DFT results

According to PBEsol on HSE06 geometries, the S-O pair (S_P–O_P) in zinc-blende GaP [F-43m, #216] (charge +1, spin 1/2, about Cs symmetry, nucleus: P with 4 Ga at 2.34 to 2.37 Å, 6.03 Å from the atom with the most spin) (remark: this charge is never the stable one; the isotropic part lacks core polarization; in a test radical the isotropic part was over 25% off the all-electron value) has an isotropic ³¹P hyperfine coupling a of 20.8 MHz and an axial ³¹P hyperfine coupling b (A∥ = a + 2b) of 4.45 MHz.